Calculated properties

At the r²SCAN level, an O atom (bonded to 2 In and 1 Ga; 3.90 Å from the defect) at interstitial H (charge -1; as a hydroxyl; nearest metals Zn at 2.4 Å, Ga at 2.4 Å, Zn at 2.5 Å, In at 2.7 Å and In at 2.8 Å) in amorphous InGaZnO4 (remark: not checked against measurements; a learned potential made the glass; metals trap two of the electrons, and in HSE06 such forms are almost never as stable as charge +1; without the cell's charged background, about 0.2 eV higher per unit of positive charge; with the core hole its sign may differ) shows an initial-state O 1s binding-energy shift (relative to its element's mean in the defect-free film) of -0.12 eV and an initial-state O 1s binding-energy shift (relative to the same atom without the defect) of 0.04 eV.